Computed values

Stillinger-Weber (force field) run on ordered ZnS0.5Te0.5 in R3m, No. 160, biaxially strained by -1.6% in the (0001) plane (remark: without LO-TO splitting) finished: ω_max(Γ) = 429 cm-1
PBEsol run on ordered Cd0.5Zn0.5S0.5Se0.5 in P3m1, No. 156, under uniaxial strain of +2.4% in the [0001] direction (remark: without LO-TO splitting) finished: ω_max(Γ) = 269 cm-1
PBE+D3(BJ) run on ReSTe in P-3m1, on the lattice of WSTe finished: D(E) averaged from about 0.2 eV below to about 0.2 eV above E_F = 0.702 states/eV per atom
PBEsol run on Fe2PF in R-3m, No. 166 (remark: doubtful: the cell's symmetry or starting geometry may have kept it from a lower structure) finished: volume = 11.9 A^3/atom